Simulation summary

Formula  Space group  System  Functional  Remark  Result
aqueous Ge–Ge hydrolysis of the germanium model cluster GeH2(GeH3)–GeH3  -  direct pathway with no adduct intermediate, in pure water, 4 extra water molecules treated explicitly  r²SCAN-D4/SMD//B3LYP-D4  this method missed its lab check; ωB97M-V's barriers for Ge and SiGe are far above those from measured etch rates  effective activation Gibbs energy at 25 °C (maximum rise above the lowest preceding minimum, reactants included) 160.5 kJ mol⁻¹; log10 of the reaction rate per bond in 1/s from the Eyring equation for pure water at 25 °C -15.3
F-modified a-HfO2 (O → 2 F, 7.5 per nm²), initially bare  -  recoil ejection of HfF from the surface, individual trajectory after a 8.571 eV surface-normal kick toward the vacuum on HfF as a whole, linked to the slab by 6 Hf–F bonds, its Hf located 1.82 Å below the uppermost atom, 1.19 nm² cell at 0 K  r²SCAN molecular dynamics  may be off, as the trajectory didn't conserve energy well; a learned potential made the glass  angle between the HfF4 velocity and the surface normal at the moment of escape 24 °; parallel kinetic energy E_∥ of HfF4 on clearing the surface 0.07 eV; E_kin (rot. + vib.) of the outgoing HfF4 as it escapes the surface 0.77 eV; slab kinetic energy at the moment of HfF4 escape 1.36 eV; maximum displacement magnitude among slab atoms when the HfF4 has just cleared the surface 3.59 Å
amorphous multicomponent oxide with In, Ga and Zn cations in a mole ratio of 2:3:1  -  Ga atom (bonded to 4 O; 3.28 Å from the defect) at an O vacancy (charge 0; the missing O was bonded to 1 In and 2 Ga; nearest metals Ga at 1.5 Å, In at 1.9 Å, Ga at 2.4 Å, Ga at 3.3 Å and Ga at 3.7 Å)  DFT (r2SCAN)  such values missed their lab check; a learned potential made the glass  C_Q (e²qQ/h) of ⁷¹Ga 30.1 MHz; EFG tensor asymmetry 0.54
monoclinic-phase HfO2(010) between two Pt(111) electrodes  -  added F atom (bonded to 2 Hf at 2.13 Å and 1 Pt at 2.24 Å; 1.9 Å into the monoclinic HfO2(010) from the electrode's outer plane) at interstitial F (1.9 Å into the monoclinic HfO2(010) from the electrode's outer plane) in a stack  LAK ΔSCF on r²SCAN geometries  atoms' shifts narrowly missed their lab check; one small model of the interface; the oxide's binding energies are probably too high  F 1s BE (vs. E_F, calibrated to one measured line) 684.91 eV
4H-CSi  -  interstitial Mo atom, 4H polytype, charge +3, spin 3/2, about C3v symmetry, nucleus: C with 4 Si at 1.76 to 1.89 Å, 4.02 Å from the atom with the most spin, mean of 3 alike  PBEsol on HSE06 geometries  the ground state is unsure  isotropic ¹³C hyperfine coupling constant 2.98 MHz; axial component b of the carbon-13 hyperfine tensor (A∥ = a + 2b) 1.04 MHz; ∫(ρ↑ − ρ↓) dV over the atom's Voronoi cell 0.027 electrons
interstitial Zr inside the layer in free-standing monolayer ZrNCl (β)  -  -  r²SCAN+rVV10  the same atoms are lower as another defect; not checked against measurements  binding energy of the free neutral atom to the sheet (positive if bound) 2.21 eV
amorphous In-Zn mixed oxide with a molar In-to-Zn ratio of 1:1  -  O atom (bonded to 3 In and 1 Zn; 3.89 Å from the defect) at interstitial H (charge -1; as H on metal; nearest metals In at 1.8 Å, In at 1.9 Å, Zn at 2.9 Å, Zn at 3.0 Å and Zn at 3.2 Å)  DFT (r2SCAN)  such values missed their lab check; a learned potential made the glass; usually not the lowest form at this charge  ¹⁷O QCC (C_Q) 2.66 MHz; EFG tensor asymmetry 0.77
polar orthorhombic (Pca21) ZrO2 with Ho on 12.5% of the cation sites and compensating vacancies on 3.12% of the O sites  -  fully relaxed (zero stress), one Zr28Ho4O62 SQS realization, single ferroelectric domain, Voigt axes 1 ∥ long lattice vector and 3 ∥ P counted from fluorite  DFT (PBEsol)  not checked against measurements; a more distorted form of the stress-free polar phase is lower  e33 -1.01 C/m²; e31 -0.35 C/m²; e32 -1.17 C/m²; e15 0.02 C/m²; e24 0.81 C/m²
TiSi  Pnma  Fe migration by the vacancy mechanism, on Ti's site, paired with a vacancy of Ti, axes b < c < a  RPBE on r²SCAN geometries  the same calculation in r2SCAN missed its lab check  activation energy of diffusion at a fixed vacancy concentration 2.69 eV
Si(100)-(2×1), with one H on each dimer atom, then modified (H replaced by Br: 0.8 per nm²)  -  recoil ejection of SiBr from the surface, kick along the outward normal to the group SiBr as a whole, which has 3 Si-Si bonds to the surface and whose Si lies 2.08 Å below the highest atom, 1.18 nm² cell at 0 K  PBEsol on r²SCAN geometries  the same calculation in r2SCAN missed its lab check on differences between elements' cohesive energies  rigid separation energy of neutral SiBr from the surface (no atoms relaxed) 6.42 eV
aqueous-phase reaction of H2O with SiH(SiH3)2-SiH3 (Si cluster model) that breaks the Si-Si bond  -  1 extra explicit H2O, pure water with no added etchant, direct, adduct-free  PBE0-D3(BJ)/SMD//B3LYP-D4  this method missed its lab check; a structure keeps a stray imaginary mode  effective activation Gibbs energy at 25 °C (maximum rise above the lowest preceding minimum, reactants included) 160.5 kJ mol⁻¹; log10 of the reaction rate per bond in 1/s from the Eyring equation for pure water at 25 °C -15.3
(CH3)3CNH2(ads) → (CH3)3CNH(ads) + H(ads) on Mo(110) at a NH precoverage of 10.7 nm⁻²  -  periodic surface cell of 1.12 square nanometres  harmonic transition-state theory on optB88-vdW//rev-vdW-DF2  the same calculation in rev-vdW-DF2 missed its lab check on clean surfaces' barriers; may be too fast, as any rise to the separated fragments isn't counted  log₁₀ of the forward rate constant k_f (s⁻¹) at 200 °C 1.9; log₁₀ of the forward rate constant k_f (s⁻¹) at 300 °C 3.9; log₁₀ of the forward rate constant k_f (s⁻¹) at 400 °C 5.3; log10 of the reactive uptake coefficient at 300 °C, excluding site blocking by the layer -7.6
Re  P6_3/mmc  Na diffusion by exchange with a vacancy, Re-site substitutional–vacancy pair, vacancy also on the Re site  PBEsol on r²SCAN geometries  the same calculation in r2SCAN missed its lab check on differences between solutes  diffusion activation energy at the equilibrium vacancy concentration 4.69 eV; activation energy of diffusion at a fixed vacancy concentration 1.19 eV
amorphous In-Ga mixed oxide with a molar In-to-Ga ratio of 1:2  -  In atom (bonded to 5 O; to 6 O without the defect; 2.44 Å from the defect) at an O vacancy (charge 0; the missing O was bonded to 3 In and 1 Ga; nearest metals In at 1.7 Å, Ga at 2.1 Å, In at 2.3 Å, In at 2.4 Å and Ga at 3.0 Å)  DFT (r2SCAN)  not checked against measurements; a learned potential made the glass; with the core hole its sign may differ  initial-state In 1s core-level binding energy shift relative to the In average in the defect-free film 0.84 eV; initial-state In 1s core-level binding energy shift relative to the same atom in the defect-free structure 0.51 eV
GaAs (F-43m) with Ti on 3.12% of the Ga sites (6.9×10²⁰ cm⁻³)  -  periodic array of neutral dopants, at the undoped r2SCAN lattice, site symmetry -42m, no spin-orbit coupling  TASK on r²SCAN geometries  not checked against measurements; another form is close in energy, and other methods may prefer it  total magnetic moment per dopant 1 Bohr magnetons; local magnetic moment of Ti 0.99 Bohr magnetons; spin magnetic moment on the atoms coordinating Ti -0.15 Bohr magnetons
the aqueous cleavage of the Si-N bond of Si(NH2)2(OH)-NH2 (a cluster model of silicon nitride) by HF with H3PO4  -  3 further explicit waters, etchant at 1 mol/L, its parts already together, associative path  ωB97M-V/SMD//B3LYP-D4  this method missed its lab check; ωB97M-V's Si-N barriers are far below those from measured etch rates  gas-phase electronic energy component of the Gibbs free energy of activation at 25 °C 126.0 kJ mol⁻¹; solvation contribution to the Gibbs free energy of activation (implicit solvent, 25 °C) -78.3 kJ mol⁻¹; contribution of the zero-point energy change to the free energy of activation at 25 °C -3.5 kJ mol⁻¹; finite-temperature enthalpy correction to the Gibbs free energy barrier (without ZPVE) at 25 °C 1.1 kJ mol⁻¹; -TΔS term in the Gibbs free energy barrier at 25 °C -2.4 kJ mol⁻¹
breaking of the silicon-silicon bond in Si(SiH3)(OH)2-SiH3 (a molecular model of silicon) by the HF2⁻ ion in water  -  +1 explicit H2O, [etchant] = 1 M, associative route  B3LYP-D4/C-PCM  this method missed its lab check; with so few waters the barrier may be far off  rise in G at 25 °C evaluated between the same two points as the ωB97M-V barrier 74.9 kJ mol⁻¹
hydrolytic Si–Cl bond cleavage by aqueous acid (H3O⁺) in the Si(SiH3)3–Cl cluster model of halogen-etched Si  -  reactants plus 6 explicit H2O, etchant conc. 1 M, direct non-adduct route  r²SCAN-D4/SMD//B3LYP-D4  this method missed its lab check; the change with temperature is unreliable; probably too high, as the hydronium must stay beside the bond  log10(k_Eyring/s⁻¹) per bond at 80 °C with 1 mol/L etchant 4.4; log10(k_Eyring/s⁻¹) per bond at 160 °C with 1 mol/L etchant 4.2
Si0.5Ge0.5(100)-2×1:H (one per dimer atom) + O (6.5 per nm²)  -  recoil ejection of O from the surface, T = 0 K, cell area A = 1.22 nm², outward recoil ⊥ surface, O bound to 2 substrate Si atoms, height −1.21 Å relative to the topmost atom  r²SCAN molecular dynamics  not checked against measurements  energy threshold for recoil-induced ejection (E_thr) 11.7 eV; ratio of the threshold recoil energy T_th to the fixed-atom removal energy E_rem 1.29
gas-phase dissociative electron attachment e⁻ + Nb(O)Et3 → NbEt3⁻ (rearranged) + O  -  -  ωB97M-V//ωB97X-D3(BJ)  not checked against measurements  0 K thermochemical threshold energy 7.26 eV
amorphous Ga-Zn mixed oxide with a molar Ga-to-Zn ratio of 5:1  -  O atom (bonded to 3 Ga; 3.14 Å from the defect) at an O vacancy (charge +2; the missing O was bonded to 3 Ga; nearest metals Ga at 1.8 Å, Ga at 1.9 Å, Ga at 2.6 Å, Ga at 3.2 Å and Ga at 3.3 Å)  DFT (r2SCAN)  such values missed their lab check; a learned potential made the glass; includes a lasting rearrangement of the glass  ¹⁷O QCC (C_Q) 5.89 MHz; EFG tensor asymmetry 0.30
corundum (Al2O3)  -  interstitial Mn atom, q = +3, S = 2/2, without phonon–carrier scattering, orientational average  HSE06 (partly with r²SCAN force constants) + T-matrix and Boltzmann transport  the same calculation in r2SCAN missed its lab check on dopants that give free carriers; the defect's scattering is probably a little low; leaves out scattering by the defect's spin or reorientation  defect density required to reduce the lattice thermal conductivity by 10% at 300 K 2.5e+19 cm^-3; defect density required to reduce the lattice thermal conductivity by 50% at 300 K 3.9e+20 cm^-3
HF-covered rutile GeO2(110) (8.4 HF/nm², initially bare)  -  reaction HF(g) → HF(surface, split or whole), in-plane supercell area: 1.07 nm2  (RPA+rSE)@PBEsol//r²SCAN+rVV10  not checked against measurements; sensitive to the slab's thickness  average ΔE of reaction over the coverage range from zero to the present coverage -1.23 eV
F-on-S substitutional defect in suspended monolayer 2H-MoS2 subjected to 4% equibiaxial tension  -  -  rev-vdW-DF2  not checked against measurements  E_f (q = 0) relative to F2 gas and α-S -0.33 eV
SiO2 (amorphous, ordinary density, from bond switching)  -  one NO molecule, at one cell's bottleneck, in a ring of 7 Si and 7 O atoms, centred 2.33 Å from the nearest atom of the undisturbed glass, closest contact N to O 2.56 Å  r²SCAN+rVV10  the glass is a bond-switching model; the search can miss sites where the gas takes an electron or reacts  distance covered in the barrier-crossing hop 4.0 Å; max. net displacement of a matrix atom in the diffusion jump 0.3 Å; single-hop migration barrier from the shallower site (coarser settings) 0.30 eV; E_TS − E(deeper site) for that single hop at coarser settings 0.30 eV
a Si vacancy near the interface of nitrided SiO2 on the polar faces of 4H-SiC  -  6.4 Å into the 4H-SiC from interface 2, the C face, (000-1), of 4H-SiC against nitrided SiO2, at a site bonded to 4 C  hybrid DFT (HSE06)  one site in one model; the defect moves or rebonds away from this site; this method missed its lab check  U_eff (q = +1) 0.69 eV; U_eff (q = 0) 0.00 eV; U_eff (q = -1) 0.32 eV
Al7BN8  Cm  Re substitutional on B, chemically ordered alloy  hybrid DFT (HSE06)  spin-orbit coupling matters here, and is left out; less sure for a partly filled d or f shell; the host's gap may be too narrow  ε(3+/2+) − E_v 0.42 eV; E_c − ε(3+/2+) 4.63 eV; ε(2+/+) − E_v 2.02 eV; E_c − ε(2+/+) 3.02 eV; ε(+/0) − E_v 2.87 eV; E_c − ε(+/0) 2.18 eV
a-Si3N4 surface (4.3 NH2 nm⁻², 4.3 NH nm⁻²)  -  band of the symmetric N-H stretch of hydrogen-bonded NH2 bonded to Si (mixed with the antisymmetric N-H stretch of weakly hydrogen-bonded NH2 bonded to Si; one mode per cell) at the reacting site before the step N-H* + SiMe3(NMe2) → N-SiMe3* + HNMe2, slab model with a cell area of 1.2 nm²  r²SCAN+rVV10  such values missed their lab check in r2SCAN+rVV10; one small patch, and a learned potential made the glass; rough for a hydrogen-bonded group  anharmonic wavenumber estimated from a Morse potential 3357 cm⁻¹
a shorted capacitor of wurtzite ZnO (0001) between Ti(0001) electrodes  -  8 cation planes thick, hcp Ti strained to fit the film, single domain  PBEsol with a finer k-mesh on r²SCAN+rVV10 geometries  the same calculation in r2SCAN+rVV10 missed its lab check; an electrode reconstructed; an interface reacted; carriers spilled into the film in r2SCAN+rVV10, so barriers and fields reflect a pinned band edge, not the interface; includes any change in the interface's bonding  Δφ_Bn on switching P from pointing toward the electrode to pointing away from it -0.42 eV
one B atom on free-standing monolayer 1H-WS2 with two S vacancies, one in each face and as close as they can be  -  -  rev-vdW-DF2 on r²SCAN+rVV10 geometries  barely checked against measurements  atomic binding energy at the strongest binding site (free-atom reference, exothermic positive) 5.24 eV; energy relative to an adatom on the pristine sheet, at its deepest site -3.20 eV
LiF(100)  -  ligand transfer F* + Si(CH3)3(OCH3) → OCH3* + SiF(CH3)3, which hands OCH3 to a top Li atom (originally bonded to 5 F), 1.18 nm² cell  RPBE//r²SCAN+rVV10  r2SCAN+rVV10 missed its lab check on barriers; a lower path may exist; a surface atom is also pulled from its site; the product has a lower form  effective barrier including desorption, defined as the largest rise from any state to a later state 2.47 eV
O-vacancy defect in an a-In-W-O film composition of In:W = 5:1 (atomic)  -  mean value for 6 oxygen sites, each 3-fold coordinated by indium  hybrid DFT (HSE06)  a learned potential made the glass; not checked against measurements  E_m,min for one vacancy hop, q = +2 0.44 eV